DFT results

r²SCAN gives the (110) surface of tetragonal AlScYLaO6 in P42/n a surface energy of 1.31 J/m2.